{"compound": "BiSc3Te2", "space_group": "R-3m", "method": "r2SCAN meta-GGA", "bulk resistivity at room temperature [micro-ohm cm]": 34.7}
{"compound": "Tm4Os7Ge6 (thulium osmium germanide)", "space_group": "Im-3m", "method": "r2SCAN meta-GGA", "bulk resistivity at room temperature [micro-ohm cm]": 113.3}
{"compound": "Y2Rh3In5 intermetallic", "space_group": "Cmc21", "method": "r2SCAN meta-GGA", "bulk resistivity at room temperature [micro-ohm cm]": 64.0}
{"compound": "fcc Ca", "space_group": "Fm-3m", "method": "GGA-PBEsol", "bulk resistivity at room temperature [micro-ohm cm]": 10.7, "experimental value": "resistivity = 3.5 μΩ cm (293 K)"}
{"compound": "Y5BSe4", "space_group": "I4/m", "method": "r2SCAN meta-GGA", "bulk resistivity at room temperature [micro-ohm cm]": 29.8}
{"compound": "TbPdSb2 (terbium palladium antimonide)", "space_group": "P4/nmm", "method": "r2SCAN meta-GGA", "bulk resistivity at room temperature [micro-ohm cm]": 43.0}
{"compound": "Sc2PdCu2", "space_group": "I4/mmm", "method": "r2SCAN meta-GGA", "bulk resistivity at room temperature [micro-ohm cm]": 14.2}
{"compound": "LaPd5 intermetallic", "space_group": "P6/mmm", "method": "GGA-PBEsol", "bulk resistivity at room temperature [micro-ohm cm]": 38.1}
{"compound": "BaPd2SnAs (barium palladium tin arsenide)", "space_group": "I4/mmm", "method": "r2SCAN meta-GGA", "bulk resistivity at room temperature [micro-ohm cm]": 24.1}
{"compound": "BiPtTe (bismuth platinum telluride)", "space_group": "P213", "method": "r2SCAN meta-GGA", "bulk resistivity at room temperature [micro-ohm cm]": 34.9}
{"compound": "NbPSe", "space_group": "Immm", "method": "r2SCAN meta-GGA", "bulk resistivity at room temperature [micro-ohm cm]": 56.4}
{"compound": "Nb2Se2S", "space_group": "P21/m", "method": "GGA-PBEsol", "bulk resistivity at room temperature [micro-ohm cm]": 237.6}
{"compound": "BaCu2Al3", "space_group": "Cmcm", "method": "r2SCAN meta-GGA", "bulk resistivity at room temperature [micro-ohm cm]": 21.1}
{"compound": "Zr2TaC2", "space_group": "C2/m", "method": "r2SCAN meta-GGA", "bulk resistivity at room temperature [micro-ohm cm]": 24.8}
{"compound": "Zr5O2N5", "space_group": "C2/m", "method": "r2SCAN meta-GGA", "bulk resistivity at room temperature [micro-ohm cm]": 58.1}
{"compound": "fluorite-type CoSi2", "method": "r2SCAN meta-GGA", "bulk resistivity at room temperature [micro-ohm cm]": 9.0, "experimental value": "resistivity = 15 μΩ cm (single crystal, 298 K, high residual resistivity from defects)"}